Computed values

PBEsol gives ordered Mg0.2Zn0.8S0.6Se0.4 (R3m, No. 160) a volume per atom of 21.1 Å³ per atom.
PBEsol gives ordered InP0.25Sb0.75 (Pmm2, No. 25) a formation energy of -0.08 eV/atom.
PBE+D3(BJ) gives ZrW2S6 (P3m1, No. 156) a volume per atom of 18.4 Å³ per atom.
r²SCAN predicts that Si3Ge2Sn (P3m1, No. 156) (+1% biaxial strain parallel to (0001)) has a cell length a of 4.072 Å, a unit-cell parameter c of 9.851 Å, a density ρ of 4.087 g/cm3, an average nearest-neighbour interatomic distance of 2.416 Å, a minimum first-shell coordination distance d_min of Si of 2.340 Å and a largest Si–ligand distance in the first coordination shell of 2.536 Å.
LDA gives wurtzite GaAs (P63mc) a lowest Γ-point phonon frequency excluding acoustic modes (imaginary reported as negative) of 54.87 cm-1.
rSCAN predicts that Y3CF5 (P-62m, No. 189) (remark: doubtful) has a harmonic average of the effective mass of holes over crystal directions of 0.611 mₑ.
r²SCAN+rVV10 gives TaVO5 (P2/m) (at 20 GPa) a calculated lowest direct bandgap of 1.224 eV.
PBEsol gives Sn3S5Se (P3m1) (-2.25% biaxial strain in the (0001) plane) a CBM effective mass of 0.35 mₑ.